Simulation summary

Calculations on a (101)-oriented VNb4Si3 surface [I4/mcm, no. 140] (outermost layer Nb, subsurface Si) with r2SCAN yield an electron work function of 4.02 eV.
Calculations on InYI4 [C2/m, no. 12] with HSE06 yield a calculated electronic band gap of a single layer of 2.05 eV.
With r2SCAN+rVV10 with HSE06 band edges, we obtain for Ni replacing Mg (Ni_Mg) in Cd4MgS5 [I-4, no. 82] a photoluminescence linewidth at 300 K for recombination of a conduction-band electron with the defect in charge state +1 of 0.33 eV.
Calculations on an O–S defect pair (O_i–S_O) in monoclinic HfO2 with r2SCAN (remark: S_O–O_i(+4) has rearranged away from the named sites) yield a metastable (+4/+5) charge transition level above the VBM of -0.67 eV and a metastable (+3/+4) charge transition level above the VBM of 1.03 eV.
Calculations on a (10-10)-oriented MgCsBr3 surface [P6_3/mmc, no. 194] (outermost layer CsBr, subsurface 2 Br, from the bulk band edges) with r2SCAN+rVV10 yield a CBM depth below vacuum of 1.03 eV.
Calculations on interstitial Si in Ca4SiN4 [P21/c] with HSE06 (remark: further charges may be stable) yield a (+3/+4) charge transition level above the VBM of 0.34 eV, a (+3/+4) charge transition level below the CBM of 2.13 eV, a (+2/+3) charge transition level above the VBM of 1.40 eV, a (+2/+3) charge transition level below the CBM of 1.06 eV, a (+1/+2) charge transition level above the VBM of 1.41 eV and a (+1/+2) charge transition level below the CBM of 1.06 eV.
With PBE0, we obtain for an O monovacancy (V_O) in beta-Ga2O3 a (0/+2) charge transition level above the VBM of 3.14 eV.
With r2SCAN+rVV10 with HSE06 band edges, we obtain for interstitial H (H_i) in Cd2HgTe2Se [Cmc2_1, no. 36] (in the growth that favours it most) a midgap formation energy of 1.29 eV.